Computed values

CuWO4 (P21) by r2SCAN meta-GGA → total magnetic moment per atom 0.00 μB per atom
Mo2SbS2 (P21/m) by DFT (PBE) → total magnetic moment per atom 0.00 μB per atom
tetragonal CuBeP (P4/nmm, No. 129) by HSEsol → total magnetic moment per atom 0.00 μB per atom
orthorhombic KHgTaTe4 (I222, No. 23) by r2SCAN meta-GGA → total magnetic moment per atom 0.00 μB per atom
hexagonal Co4NiPt (P-6, No. 174) by DFT (PBE) → total magnetic moment per atom 1.32 μB per atom
Li4MnCrN4 (Pmmn) by r2SCAN meta-GGA → total magnetic moment per atom 0.00 μB per atom
orthorhombic CaAlO(BO3) (Pnma, No. 62) by r2SCAN meta-GGA → total magnetic moment per atom 0.00 μB per atom
P2Se2S (Cm) by vdW-DF3-opt2 → total magnetic moment per atom 0.00 μB per atom
hexagonal CaAuCd (P-62m, No. 189) by r2SCAN meta-GGA → total magnetic moment per atom 0.00 μB per atom
orthorhombic Ca2Cu2ZnSi3 (Amm2, No. 38) by r2SCAN meta-GGA → total magnetic moment per atom 0.00 μB per atom
Li7CuF9 (Cm) by r2SCAN meta-GGA (remark: the magnetic order is undecided) → total magnetic moment per atom 0.06 μB per atom
hexagonal Ti6OsAs2 (P-62m, No. 189) by r2SCAN meta-GGA → total magnetic moment per atom 0.19 μB per atom
hexagonal Mo4CP3 (P63/mmc, No. 194) by r2SCAN meta-GGA → total magnetic moment per atom 0.00 μB per atom
CrFe2Co2B5 (P21/m) by r2SCAN meta-GGA (remark: the magnetic order is undecided) → total magnetic moment per atom 0.00 μB per atom
NaUO3(OH) (R3m) by r2SCAN+rVV10 → total magnetic moment per atom 0.00 μB per atom
tetragonal BaAcTeF3 (P4/nmm, No. 129) by r2SCAN+rVV10 → total magnetic moment per atom 0.00 μB per atom